With r2SCAN+rVV10, we obtain for a rhombohedral RbDyS2(11-20)/rhombohedral GeSb2Te4(0001) stack a work of separation of 0.303 J/m², a shortest distance across of 3.29 Å and an interface dipole of -0.436 eV.
Calculations on a palmierite-type Sr3V2O8(0001)/cubic KZnF3(100) stack with r2SCAN+rVV10 with HSE06 band edges yield a valence offset (film less substrate) of 1.22 eV and a conduction offset (film less substrate) of 0.0712 eV.